When N$_{2}$H$_{4}$ on GaN(0001) terminated by a 3:1 mix of NH$_{2}$ and NH$_{3}$ on the top Ga atoms (not dissociated, surface concentration 0.95E14 cm-2) is calculated with ωB97M-V//r2SCAN+rVV10 (remark: not checked against measurements; the slab has an unscreened polarization field), the adsorption energy (negative if bound) is -0.41 eV.

We ran ωB97M-V/SMD//B3LYP-D4 on the splitting of the silicon model compound SiH(SiH$_{3}$)$_{2}$-SiH$_{3}$ at the Si-Si bond by the F⁻ anion in water (6 additional explicit water molecules, 1 M etchant, direct pathway without adduct formation) (remark: this method missed its lab check) and found that its Gibbs energy of the reactant complex relative to the separated reactants (25 °C) is 23.2 kJ/mol, its Gibbs energy of the intermediate relative to the separated reactants (with the bond broken and a new group on the center, 25 °C) is 99.1 kJ/mol, its Gibbs energy of the second transition state relative to the separated reactants (Si-O forms and 2 H transfers, 25 °C) is 114.4 kJ/mol and its Gibbs energy of the product complex relative to the separated reactants (25 °C) is -22.1 kJ/mol.

When an O atom (bonded to 3 Ga; 2.36 Å from the defect) at an O vacancy (charge 0; the missing O was bonded to 4 Ga; nearest metals Ga at 1.5 Å, Ga at 2.0 Å, Ga at 2.3 Å, Ga at 2.4 Å and Ga at 3.3 Å) in amorphous In-Ga oxide (In:Ga = 1:5) is calculated with r²SCAN (remark: such values missed their lab check; a learned potential made the glass), the quadrupole coupling C_Q of ¹⁷O is 6.23 MHz and the field-gradient asymmetry η is 0.57.

We ran HSE06-D3(BJ)//r2SCAN+rVV10 on the reaction Ti(HCOO)* + 3 F* → Ti vacancy + TiF3(HCOO)(g) at a top Ti atom (originally bonded to 4 O and 2 F) on anatase TiO$_{2}$(101) covered with 10.3 F per nm² (1.16 nm² slab cell) (remark: not checked against measurements) and found that its desorption energy of the etch product is 3.68 eV.

We ran LC-ωPBE-D3(BJ)/SMD//B3LYP-D4 on the cleavage of the Ga–O bond in the Ga(OH)$_{2}$(H$_{2}$O)–OSn(OH)$_{3}$ cluster (a model of In, Ga, Zn or Sn oxide, e.g. IGZO or ITO) by aqueous H$_{3}$PO$_{4}$ (3 extra explicit H2O, [etchant] = 1 M, incoming ligand coordinates to the metal first) (remark: this method missed its lab check; includes the metal's uptake of water; the metal may hold too few waters; forms with a further bridge, which can be much lower, were left out) and found that its Gibbs energy of the reactant complex relative to the separated reactants (25 °C) is -80.7 kJ/mol and its Gibbs energy of the product complex relative to the separated reactants (25 °C) is -84.5 kJ/mol.

We ran optB88-vdW on rev-vdW-DF2 geometries on an ordered monolayer of the aminosilane C10H17NSi (O-H* + R-SiMe2(NMe2) → O-SiMe2R* + HNMe2, R = phenyl) on hydroxylated monoclinic HfO$_{2}$(001) with 7.6 bridging OH per nm² (packing density 2.53 molecules/nm², 2 per supercell) (remark: not checked against measurements) and found that its reaction energy per molecule (from the uncoated surface and the gas, negative if favourable) is -1.15 eV.

When interstitial Ta in zinc-blende GaAs (F-43m) (net spin 2 μB at charge +1 and 1 μB at charge 0) is calculated with DD-r2SCAN (remark: the carrier changes its orbital on the way; from an extrapolated curve; such barriers missed their lab check, and real ones can be far lower), the classical capture barrier from the configuration-coordinate curves (hole capture at charge 0) is 2.05 eV.

We ran TASK on r2SCAN geometries on substitutionally Cl-doped MgZnO$_{2}$ (Pmc21, 3.12% of O sites, 1.3×10²¹ cm⁻³) (ordered alloy, periodic array of neutral dopants, site beside 2 Mg and 2 Zn, at the undoped r2SCAN lattice, site symmetry m, no spin-orbit coupling) (remark: not checked against measurements; another form is close in energy, and other methods may prefer it) and found that its dopant scattering potential for electrons (rms matrix element times cell volume, between states 0.74 Å⁻¹ apart and 1.26 eV from the band edge) is 21 eV Å³.

When the reaction In-O + HBr → In-Br + H-O of one molecule with one In-O bond in a-In$_{2}$O$_{3}$ (reaction product at a typical 2.24 Å bond, attacked In 6-fold coordinated by O, leaving O bound to 4 In at 90°, 110° and 167° to the bond) is calculated with r2SCAN+rVV10 (remark: a learned potential made the glass; other bonds change too; the molecule falls apart with no barrier), the Bader charge of the attacked In is 1.86 e, the Bader charge of the leaving O is -1.30 e, the Bader charge of the molecule's Br is -0.58 e and the Bader charge of the transferred H is 0.59 e.

We ran harmonic transition-state theory on RPBE//rev-vdW-DF2 on the reaction Al(iPr-amd)(CH3)* → Al(iPr-amd)* + CH3* on Al-terminated Ni2Al3(10-11) (iPr-amd: N,N'-diisopropylacetamidinate) (remark: a much lower path may exist) and found that its log10 of the forward rate constant in s⁻¹ (200 °C) is 10.8, its log10 of the forward rate constant in s⁻¹ (300 °C) is 11.4, its log10 of the forward rate constant in s⁻¹ (400 °C) is 11.9 and its log10 of the backward rate constant in s⁻¹ (300 °C, per site at unit coverages) is 13.1.

We ran r2SCAN+rVV10 with HSE06 band edges on Se incorporated on the Te sublattice in alpha-As$_{2}$Te$_{3}$ (C2/m, no. 12) (Wyckoff letter i, multiplicity 4, bonded to 3 As, mean bond length 2.80 Å) (remark: a further charge may be stable; this method missed its lab check) and found that its only stable charge is 0.00 e.

We ran RPBE//r2SCAN+rVV10 on the etch step Cl(g) → Cl (on its neighbour Si), with none of the surface's bonds parted (the first reaction of Cl• near the Si-Si back bond of (*GeCl)(*Si)2SiCl) on 2×1-reconstructed Si$_{0.5}$Ge$_{0.5}$(100) surface, one Cl per dimer atom (near the site: one Si atom starts bonded to Si at 2.35, Ge at 2.38, Ge at 2.40, Ge at 2.40 Å, 1.22 nm² cell) (remark: not checked against measurements; one random arrangement of the alloy; without the halogen atom's spin-orbit coupling) and found that its adsorption energy before reaction (negative if bound) is -0.13 eV.

We ran rev-vdW-DF2//r2SCAN+rVV10 on the etch reaction PdCl2(s) + H2(g) → PdHCl(g) + HCl(g) of crystalline PdCl$_{2}$ (Pnnm) (remark: only r2SCAN+rVV10 has a lab check's verdict) and found that its overall reaction energy per atom removed is 2.79 eV.

When the band of the symmetric C-H stretch of CH3 bonded to Si (3 modes per cell) at the reacting site before the step O-SiMe3* + WF6 → O-WF5* + SiMe3F (earlier: SiMe3(NMe2) binds at O-H and loses NMe2 as HNMe2) on (101)-oriented alpha-cristobalite SiO$_{2}$ with 4.9 Q3 Si-OH surface sites per nm² (1.6 nm² per periodic cell) is calculated with rev-vdW-DF2, the mean length of the stretching bonds is 1.103 Å.

When an O atom (bonded to 4 Zn; 2.87 Å from the defect) at interstitial H (charge -1; as a hydroxyl; nearest metals Ga at 2.4 Å, In at 2.5 Å, Ga at 2.5 Å, Zn at 2.6 Å and Zn at 2.6 Å) in amorphous oxide with a metal composition of In:Ga:Zn = 5:1:6 is calculated with r²SCAN (remark: such values missed their lab check; a learned potential made the glass; it may ionize in a larger cell; metals trap two of the electrons, and in HSE06 such forms are almost never as stable as charge +1; includes a lasting rearrangement of the glass), the quadrupole coupling C_Q of ¹⁷O is 1.55 MHz and the field-gradient asymmetry η is 0.30.

When an O atom (bonded to 4 Zn; 2.52 Å from the defect) at an O vacancy holding two H (charge +2; as one H on metal and a hydroxyl; the missing O was bonded to 4 Zn; nearest metals Zn at 1.7 Å, Zn at 2.0 Å, Zn at 2.2 Å, Zn at 2.6 Å and In at 3.1 Å) in amorphous In-Zn oxide (In:Zn = 1:5) is calculated with HSE06 on r2SCAN geometries (remark: such values missed their lab check; a learned potential made the glass; includes a lasting rearrangement of the glass; the sign means little, as η is near 1), the quadrupole coupling C_Q of ¹⁷O is 1.30 MHz.

When Al(CH$_{3}$)$_{3}$ on Al/Sc-terminated Al$_{3}$Sc(111) in the presence of preadsorbed bromine (7.7 × 10¹⁴ atoms/cm²) (slab cell with a surface area of 1.16 nm²) is calculated with rev-vdW-DF2 (remark: this method missed its lab check on clean surfaces), the adsorption energy (negative if bound) is -0.46 eV.

We ran r2SCAN ΔSCF on Al on La's site next to Ge on La's site in hexagonal La2O3 (P-3m1) (charge -3, atom: O with 1 Al at 1.80 Å and 3 La at 2.51 to 2.62 Å, 1.8 Å from the defect) (remark: such values missed their lab check) and found that its core-level O 1s binding-energy shift (relative to the same site in the perfect crystal) is 0.18 eV, its core-level O 1s binding-energy shift (relative to the mean over O's sites in the perfect crystal) is 0.31 eV, its initial-state part of the O 1s shift (relative to the same site in the perfect crystal) is -0.16 eV and its final-state (screening) part of the O 1s shift (relative to the same site in the perfect crystal) is 0.34 eV.

When one impact of a neutral 50 eV Ar atom on pristine tungsten (110) surface (θ$_{i}$ = 30° from the normal, impact parameters b$_{1}$ = 1.73 Å and b$_{2}$ = 0.96 Å (both top-layer W), T$_{s}$ = 0 K, at F$_{max}$ on the projectile) is calculated with RPBE on r2SCAN geometries (remark: not checked against measurements; one trajectory, not a mean), the potential energy (relative to the slab at rest and the projectile far away) is 34.34 eV.

When the F_S/V_S complex (vacancy on the opposite side of the layer) in free-standing monolayer 2H-WS$_{2}$ is calculated with HSE06 (remark: the same atoms are lower as another defect; not checked against measurements), the formation energy when neutral (from F2 gas and α-S) is 2.97 eV.

When aqueous HF/H$_{3}$O⁺ etching of the Si-N bond of SiF$_{2}$-NH within the SiF$_{2}$NH(SiH$_{2}$NH) ring (cluster representing silicon nitride) (explicit solvation by 3 extra waters, 1 molar etchant in preassociated form, associative channel, distinct from the lowest channel identified) is calculated with ωB97M-V/SMD//B3LYP-D4 (remark: this method missed its lab check; a structure keeps a stray imaginary mode; ωB97M-V's Si-N barriers are far below those from measured etch rates), the Gibbs energy barrier at 25 °C (largest rise from the reactants or any minimum reached first) is 29.5 kJ/mol.

When the reaction Rh(C2H4)2(acac)* → Rh(CH3C(O)CHC(CH2)O)(C2H4)2* + H* on Rh(211) precovered with 1.7 acac per nm² (1.78 nm² cell, acac: acetylacetonate) is calculated with optB88-vdW//rev-vdW-DF2 (remark: the same calculation in rev-vdW-DF2 missed its lab check on clean surfaces' barriers; it binds differently on the clean surface), the energy of the transition state less that on the clean surface, both relative to the gas is 1.55 eV.

When Be on a lattice site adjacent to Si on a lattice site in cubic diamond (C) (charge -1, spin 1/2, about C3v symmetry, nucleus: C with 3 C at 1.51 to 1.53 Å and 1 Be at 1.61 Å, 2.51 Å from the atom with the most spin, mean of 3 alike) is calculated with r2SCAN on HSE06 geometries, the net spin on the atom (in its Voronoi cell) is 0.062 electrons.

We ran r2SCAN+rVV10 on rescaled r2SCAN geometries on B bound to the Al vacancy in AlTa$_{2}$C (P6$_{3}$/mmc, no. 194) (B adjacent to 4 Al and 6 Ta) (remark: not checked against measurements; the lowest interstitial has a host atom off its site, which may take a high barrier to reach; in the undisturbed crystal it would dissolve less, bind to vacancies more strongly and perhaps move faster) and found that its binding energy of interstitial B to the vacancy (positive if they attract, without zero-point energy) is 1.37 eV and its binding energy of interstitial B to the vacancy (positive if they attract, with zero-point energy from r2SCAN) is 1.45 eV.